Simulation summary

## ZnAg (space group R-3m), on the lattice of AuAg
r²SCAN results
in-plane ρ_0 × λ (⊥ c): 8.854 10⁻¹⁶ Ω m²
ρλ along the c-axis: 9.030 10⁻¹⁶ Ω m²

## intermetallic ZrAu (space group No. 129)
r²SCAN results
in-plane ρ_0 × λ (⊥ c): 12.21 10⁻¹⁶ Ω m²
ρλ along the c-axis: 17.63 10⁻¹⁶ Ω m²

## ZrAgSi (space group P-6m2)
r²SCAN results
in-plane ρ_0 × λ (⊥ c): 34.03 10⁻¹⁶ Ω m²
ρλ along the c-axis: 13.32 10⁻¹⁶ Ω m²

## intermetallic Mg2AuAg (space group No. 119)
r²SCAN results
in-plane ρ_0 × λ (⊥ c): 12.58 10⁻¹⁶ Ω m²
ρλ along the c-axis: 19.42 10⁻¹⁶ Ω m²
energy relative to the Fm-3m phase: 53.86 meV/atom

## intermetallic HfNi2Cu (space group No. 139)
r²SCAN results
in-plane ρ_0 × λ (⊥ c): 13.97 10⁻¹⁶ Ω m²
ρλ along the c-axis: 10.95 10⁻¹⁶ Ω m²

## intermetallic Pt2CuIn (space group No. 139)
r²SCAN results
in-plane ρ_0 × λ (⊥ c): 12.58 10⁻¹⁶ Ω m²
ρλ along the c-axis: 8.005 10⁻¹⁶ Ω m²

## intermetallic BaPtCu (space group No. 187)
r²SCAN results
in-plane ρ_0 × λ (⊥ c): 15.08 10⁻¹⁶ Ω m²
ρλ along the c-axis: 55.72 10⁻¹⁶ Ω m²

## yttrium cobalt palladium carbide (Y2CoPdC) (space group No. 123)
GGA-PBEsol results
in-plane ρ_0 × λ (⊥ c): 19.66 10⁻¹⁶ Ω m²
ρλ along the c-axis: 7.602 10⁻¹⁶ Ω m²
polycrystalline Poisson's ratio ν (Hill average): 0.299
isotropic aggregate V_P: 5.467 km/s
polycrystalline shear wave velocity: 2.929 km/s
elastic Debye temperature θ_D: 377.5 K

## Zr2C (space group P-3m1), on the lattice of Ta2C
GGA-PBEsol results
in-plane ρ_0 × λ (⊥ c): 9.125 10⁻¹⁶ Ω m²
ρλ along the c-axis: 9.715 10⁻¹⁶ Ω m²

## tantalum zinc antimonide (TaZn2Sb) (space group No. 119)
r²SCAN results
in-plane ρ_0 × λ (⊥ c): 40.26 10⁻¹⁶ Ω m²
ρλ along the c-axis: 43.02 10⁻¹⁶ Ω m²

## intermetallic BaSrAgZn (space group No. 160)
GGA-PBEsol results
in-plane ρ_0 × λ (⊥ c): 16.24 10⁻¹⁶ Ω m²
ρλ along the c-axis: 24.84 10⁻¹⁶ Ω m²
polycrystalline Poisson's ratio ν (Hill average): 0.306
isotropic aggregate V_P: 2.551 km/s
polycrystalline shear wave velocity: 1.350 km/s
elastic Debye temperature θ_D: 136.1 K

## intermetallic ZnRhIn2 (space group No. 123)
r²SCAN results
in-plane ρ_0 × λ (⊥ c): 12.09 10⁻¹⁶ Ω m²
ρλ along the c-axis: 16.86 10⁻¹⁶ Ω m²